DFT results

formula & space group & method & remark & mixing energy relative to CoNi$_{3}$ and CoPd$_{3}$ in the R-3m structure [meV atom⁻¹] \\
\hline
Co$_{2}$NiPd$_{5}$ & P2/m, monoclinic & mBEEF & doubtful: it includes the strain energy of another functional's geometry & 1.455 \\